Q: What does DFT-r2SCAN give for an O atom (bonded to 1 In and 3 Zn; 3.16 Å from the defect) at an O vacancy (charge +2; the missing O was bonded to 1 In and 3 Zn; nearest metals Zn at 1.8 Å, In at 2.5 Å, Zn at 2.5 Å, Zn at 2.6 Å and In at 3.3 Å) in amorphous oxide of In and Zn in the atomic ratio 1:2 (remark: not checked against measurements; a learned potential made the glass; includes a lasting rearrangement of the glass; without the cell's charged background, about 0.2 eV higher per unit of positive charge; with the core hole its sign may differ)?
A: The initial-state ΔBE(O 1s) vs. the O mean in the defect-free film is 0.15 eV and the initial-state O 1s core-level binding energy shift relative to the same atom in the defect-free structure is 0.24 eV.

Task: estimate the PBEsol (partly with r²SCAN force constants) + T-matrix and Boltzmann transport result for a substitutional Te atom (Te$_\text{C}$) in cubic diamond (C) (q = +1, S = 1/2, n$_{def}$ = 1 × 10²⁰ cm⁻³, no scattering by free electrons or holes) (remark: the same calculation in r2SCAN missed its lab check on dopants that give free carriers; leaves out scattering by the defect's spin or reorientation; from a small supercell, whose images affect the defect strongly).
Answer: lattice thermal conductivity suppression (1 − κ$_L$/κ$_L$,0) at 300 K 86 % and defect-induced thermal resistivity at 300 K 2.6 m K/kW